With DFT (PBE), we obtain for ilmenite-type TiMgO₃(0001) surface (film thickness 18.7 Å) an electron affinity of 1.99 eV.

Calculations on boron at the carbon position in TiHf₂CN₂ (space group P3m1, no. 156) (on 1 of 4 sublattice sites) with DFT (PBE) (remark: doubtful: it includes the strain energy of another functional's geometry) yield a substitution energy of 0.75 eV.

Calculations on the (010) surface plane of titanium chromium sulfide (Ti₃Cr₃S) (space group Cm, no. 8) (film thickness 7.6 Å) with DFT-LDA (remark: doubtful) yield a surface energy of 2.04 J/m².

Calculations on TaCu₃Se₂S₂ (space group Cmm2, no. 35) with HSEsol yield a theoretical band gap of 2.63 eV.

Measurements on Cu2TlTe2 (I4/mmm) find a formation enthalpy of -92 kJ/mol (298 K, EMF). With MACE-MPA-0 (machine-learned potential), we obtain for copper thallium telluride (Cu₂TlTe₂) (space group I4/mmm, no. 139) a formation energy of -0.18 eV per atom.

Calculations on ordered In₀.₅Ga₀.₅Te(11-20) surface (space group R-3m, no. 166) (film thickness 6.3 Å) with DFT (PBE) yield a surface energy of 0.31 J/m².

Calculations on TiMnIr2Br12 (space group C2) with vdW-DF-cx yield a volume of 26.7 Å³ per atom.

Calculations on vanadium molybdenum nitride (VMoN₂) (space group P-3m1, no. 164) with DFT-LDA yield a density of states within about 0.2 eV of the Fermi level of 0.487 states/eV per atom and a mean Fermi velocity of 4.817 10⁵ m/s.

With DFT (PBEsol), we obtain for the (010) surface plane of platinum nickel germanide (PtNiGe₂) (space group P2₁/c, no. 14) (film thickness 14.8 Å) a surface energy of 1.38 J/m².

Calculations on the (010) surface plane of indium gallium aluminum nitride (InGaAlN₃) (space group Cm, no. 8) (film thickness 4.9 Å) with DFT (PBEsol) yield an ionization potential of 5.09 eV.

With r2SCAN meta-GGA, we obtain for a sheet of 3R-NbS2 (space group R3m) (2 layers) a density of states within about 0.2 eV of the Fermi level of 0.830 states/eV per atom.

Measurements on undoped Ga2O3 (α, corundum, R-3c) find a band gap of 5.1 eV. Calculations on gadolinium at the gallium position in α-Ga₂O₃ (on 1 of 16 sublattice sites) with HSE06 hybrid DFT yield a theoretical widest gap near the Fermi level of 4.361 eV, a theoretical gap between filled and empty levels of 4.361 eV, a net spin moment of the cell of 7 μB and a largest spin moment on one atom of 6.837 μB.

Calculations on the (001) surface plane of Ag-Al compound AgAl₅ (space group P2/m, no. 10) (film thickness 6.9 Å) with PET-OMat-S (machine-learned potential) yield a surface energy of 0.74 J/m².

With rVV10, we obtain for LiNbO3-type TaLiO₃(11-20) surface (film thickness 5.1 Å) (remark: doubtful: it includes the strain energy of another functional's geometry) a surface energy of 1.23 J/m².

Calculations on Ta3Cr2NbC6 (space group Pmm2) with DFT (PBEsol) (remark: doubtful) yield a net magnetic moment of 0.34 μB per atom.

Calculations on silicon at the gallium position (next to 1 As and 3 P) in Ga₂InPAs₂ (space group P3m1, no. 156) (on 1 of 8 sublattice sites) with PW91 (remark: doubtful) yield a net spin moment of the cell of 0.305 μB and a largest spin moment on one atom of 0.032 μB.

Calculations on the (001) surface of AgCuF4 (space group P21/c) (8.6 Å film) with DFT (PBE) yield a work function of 6.93 eV.

With optB88-vdW, we obtain for a 2D sheet of NbSSe (space group P-3m1, no. 164) (1-layer slab) (remark: doubtful) a work function of 6.06 eV.

With DFT (PBEsol), we obtain for the (100) surface of Ti2SeS (space group Imm2) (4.9 Å film) a surface energy of 1.48 J/m².

With optB86b-vdW, we obtain for rhodium nickel arsenide (RhNiAs) (space group P4/nmm, no. 129) a density of states within about 0.2 eV of the Fermi level of 0.158 states/eV per atom.

Calculations on NiPtGeSi (space group P2₁/m, no. 11) with SevenNet-l3i5 (machine-learned potential) (remark: without LO-TO splitting) yield a highest zone-center phonon frequency of 332 cm⁻¹.

In experiments on Zn (phase not stated), the mean surface energy is 0.83 J/m² (high temperature, printed temperature unit doubtful). With DFT (PBE), we obtain for face-centered cubic Zn(001) surface (film thickness 7.7 Å) (remark: doubtful: it includes the strain energy of another functional's geometry) a surface energy of 0.77 J/m².

With PET-OMAD-S (machine-learned potential), we obtain for indium gallium aluminum nitride (In₃Ga₂AlN₆) (space group Cm, no. 8) a formation energy of -0.45 eV per atom.

With DFT (PBEsol), we obtain for chalcopyrite GaAgSe₂ (space group I-42d, no. 122) a theoretical gap between filled and empty levels of 0.092 eV.